Within HSE06 on r2SCAN+rVV10 geometries, the Ruddlesden-Popper phase Sr2SnO4 (fully relaxed) (remark: not checked against measurements) is found to have an energy relative to 1 perovskite SrSnO3 + 1 rock-salt SrO of -157.4 meV per formula unit.